Simulation summary

[DFT-PBEsol] Cu₄Ge₃SiZr₂ in Amm2, #38 (remark: doubtful: it relaxed to a cell whose proportions differ from the given one's by over 8%): B_0 = 143 GPa
[optB88-vdW] Li2YRhO4 in P2/m: theoretical E_gap = 1.18 eV
[PBEsol+DMFT] Al₄Co₆CuRu in I4mm, #107: maximum long-time d-shell magnetic moment in the paramagnetic phase = 0.640 μ_B, largest equal-time local magnetic moment of any d shell = 1.491 μ_B, quasi-particle mass in units of the bare band mass = 2.109
[DFT (LDA)] Al4PAs2Sb in R3m: mean atomic volume = 23.3 Å3/atom